Computed values

GaAs [F-43m], O in an interstitial site at the As core of the perfect 60° dislocation, Burgers vector 1/2⟨110⟩, line along ⟨110⟩, glide plane (111), core structure: glide set, with a 5/7 ring and a single period, one defect per 16.0 Å of line | DFT-r2SCAN | nearest-neighbor distance of O at the dislocation core, charge state 0: 1.76 angstrom | net atomic charge of O at the dislocation core from Löwdin population analysis, charge state 0: -0.72 e | distance from the dislocation core center to the most stable site, q = 0: 2.9 angstrom | excess Voronoi cell volume in the defect-free core at its preferred segregation site (charge state 0): 6.4 %
SiC [P6_3mc], O_i at the 90° C-core Shockley partial in the basal plane, 4H polytype, Burgers vector 1/3⟨1-100⟩, line along ⟨11-20⟩, glide plane (0001), core structure: glide set, with the double-period reconstruction, one defect per 12.3 Å of line | DFT-r2SCAN | nearest-neighbor distance of O at the dislocation core, charge state +1: 1.76 angstrom | net atomic charge of O at the dislocation core from Löwdin population analysis, charge state +1: -0.72 e | distance from the dislocation core center to the most stable site, q = +1: 0.2 angstrom | excess Voronoi cell volume in the defect-free core at its preferred segregation site (charge state +1): -1.1 %